DFT results

Task: estimate the DFT-r2SCAN result for AgPd2Se3 (P-3m1).
Answer: density 7.52 g/cm3, E_hull (compound itself excluded from the hull) 2 meV atom⁻¹ and cohesive energy (E_coh) 3.43 eV/atom

Q: What does r2SCAN+rVV10 give for Ge12Sb6NTe24 (P1) (no spin)?
A: The ΔEf is 0.0 eV/atom.